First-principles data

When InNi2PdSb (P3m1, trigonal) (pressurized to 2.5 GPa) is calculated with PBEsol, the N(E) within ~0.2 eV of E_F is 0.520 states/eV per atom.
When A15 Cr3Ge (biaxially strained by -1% in the (001) plane) is calculated with HSE06, the N(E) within ~0.2 eV of E_F is 0.531 states/eV per atom, the strain energy per atom is 4.395 meV atom⁻¹ and the average in-plane stress (tensile positive) is -6.149 GPa.
When Ta2GaC MAX phase (P63/mmc) is calculated with r2SCAN, the N(E) within ~0.2 eV of E_F is 0.356 states/eV per atom.
When GaRh7 (Fm-3m, cubic) is calculated with mBEEF, the N(E) within ~0.2 eV of E_F is 0.943 states/eV per atom.
We ran PBEsol on Ni2CuAl3 (Cmmm) (at 5 GPa) and found that its N(E) within ~0.2 eV of E_F is 0.264 states/eV per atom.
We ran PBEsol+SOC on Zn2CuAs (Fm-3m) and found that its N(E) within ~0.2 eV of E_F is 0.227 states/eV per atom and its avg. Fermi velocity v_F is 8.170 10⁵ m/s.
When ordered Ta0.125Nb0.875 (P4/mmm, tetragonal) is calculated with r2SCAN, the N(E) within ~0.2 eV of E_F is 1.462 states/eV per atom.
We ran HSE06 on CuAuCo2 (P4/mmm, tetragonal) and found that its N(E) within ~0.2 eV of E_F is 0.294 states/eV per atom, its spin polarisation in the vicinity of the Fermi level is -22.80 %, its Voigt–Reuss–Hill shear modulus is 40.63 GPa, its Young's modulus (Voigt–Reuss–Hill average) is 110.5 GPa, its elastic stiffness c11 is 165.4 GPa and its elastic stiffness c12 is 157.2 GPa.
When SnCu4Te4 (I-42m, tetragonal) is calculated with r2SCAN+SOC, the N(E) within ~0.2 eV of E_F is 0.352 states/eV per atom.
When L12 Al3Y (Pm-3m) is calculated with TM, the N(E) within ~0.2 eV of E_F is 0.302 states/eV per atom and the avg. Fermi velocity v_F is 8.036 10⁵ m/s.
When Zr2TaSe4Te2 (C2/m) is calculated with M11-L (remark: doubtful), the N(E) within ~0.2 eV of E_F is 0.444 states/eV per atom.
We ran HISS on HfZrZn2 (P4/mmm) and found that its N(E) within ~0.2 eV of E_F is 0.209 states/eV per atom, its avg. Fermi velocity v_F is 4.122 10⁵ m/s, its Voigt–Reuss–Hill shear modulus is 62.47 GPa, its Young's modulus (Voigt–Reuss–Hill average) is 159.5 GPa, its VRH Poisson's ratio is 0.277 and its polycrystalline P-wave velocity is 4.700 km/s.
When AlAgIrMg (F-43m, cubic) (keeping the MgIrRhAl lattice) is calculated with MS2, the N(E) within ~0.2 eV of E_F is 0.320 states/eV per atom and the avg. Fermi velocity v_F is 9.055 10⁵ m/s.
We ran PBEsol on ScAgZn2 (Fm-3m) and found that its N(E) within ~0.2 eV of E_F is 0.362 states/eV per atom and its avg. Fermi velocity v_F is 5.973 10⁵ m/s.
We ran HSE06 on Ga2Au2CaSr (P-3m1, trigonal) and found that its N(E) within ~0.2 eV of E_F is 0.437 states/eV per atom.
We ran rVV10+SOC on MnBaAs (P4/nmm, tetragonal) and found that its N(E) within ~0.2 eV of E_F is 0.693 states/eV per atom, its largest atomic spin magnetic moment is 2.006 μ_B and its maximum magnitude of the site-projected orbital moment is 0.027 μ_B.
We ran PBEsol on Al2RhNi (Fm-3m, cubic) and found that its N(E) within ~0.2 eV of E_F is 0.609 states/eV per atom, its avg. Fermi velocity v_F is 4.908 10⁵ m/s, its direction-averaged ω_p is 6.477 eV and its orientation-averaged ρλ product is 7.442 10⁻¹⁶ Ω m².
We ran LDA on SnSc4N2Se (P-6m2, hexagonal) (keeping the Sc4SnC2Se lattice) and found that its N(E) within ~0.2 eV of E_F is 0.379 states/eV per atom.
We ran r2SCAN on Cd5SSe2Te2 (R3m, rhombohedral) and found that its N(E) within ~0.2 eV of E_F is 0.175 states/eV per atom.
When ordered RhCd0.5Mg1.5 (Cmmm, orthorhombic) is calculated with r2SCAN+D3(BJ), the N(E) within ~0.2 eV of E_F is 0.399 states/eV per atom.
When AlB2-type NbB2 (P6/mmm) (-1.6% biaxial strain in the (10-10) plane) is calculated with MS2, the N(E) within ~0.2 eV of E_F is 0.328 states/eV per atom, the avg. Fermi velocity v_F is 8.632 10⁵ m/s, the strain energy per atom is 10.17 meV atom⁻¹ and the average in-plane stress (tensile positive) is -11.11 GPa.
When In2ZnAu (P63/mmc, hexagonal) is calculated with optB88-vdW, the N(E) within ~0.2 eV of E_F is 0.345 states/eV per atom.
When WTa2N3 (Cm, monoclinic) is calculated with r2SCAN, the N(E) within ~0.2 eV of E_F is 0.334 states/eV per atom, the direction-averaged ω_p is 4.349 eV and the orientation-averaged ρλ product is 12.95 10⁻¹⁶ Ω m².
When RhPtMo6 (Pm-3, cubic) is calculated with PBEsol, the N(E) within ~0.2 eV of E_F is 1.180 states/eV per atom, the Voigt–Reuss–Hill shear modulus is 100.9 GPa, the Young's modulus (Voigt–Reuss–Hill average) is 271.0 GPa, the elastic stiffness c11 is 522.9 GPa, the elastic stiffness c12 is 170.3 GPa and the elastic stiffness c44 is 68.21 GPa.
When NiZn2 (P-3m1) is calculated with HSE06, the N(E) within ~0.2 eV of E_F is 0.346 states/eV per atom and the avg. Fermi velocity v_F is 7.935 10⁵ m/s.
When InCu3Ba (I4mm, tetragonal) (keeping the BaAg3In lattice) is calculated with PBEsol, the N(E) within ~0.2 eV of E_F is 0.456 states/eV per atom.
When Rh4W (I4/m, tetragonal) is calculated with LDA, the N(E) within ~0.2 eV of E_F is 1.182 states/eV per atom.
When NbPS (Immm, orthorhombic) is calculated with PBEsol, the N(E) within ~0.2 eV of E_F is 0.613 states/eV per atom.
When Al (Pm-3n, cubic) is calculated with PBEsol+D3(BJ), the N(E) within ~0.2 eV of E_F is 0.393 states/eV per atom.
We ran HSE06 on InPdCuLa (R3m, rhombohedral) (keeping the LaPtPdIn lattice) and found that its N(E) within ~0.2 eV of E_F is 0.635 states/eV per atom and its avg. Fermi velocity v_F is 5.372 10⁵ m/s.
We ran r2SCAN on AlCu4Ti (Cmmm, orthorhombic) and found that its N(E) within ~0.2 eV of E_F is 0.289 states/eV per atom, its direction-averaged ω_p is 3.698 eV and its orientation-averaged ρλ product is 18.16 10⁻¹⁶ Ω m².
When Au2Pd3Ti (Cmmm, orthorhombic) is calculated with PBEsol+SOC, the N(E) within ~0.2 eV of E_F is 0.493 states/eV per atom.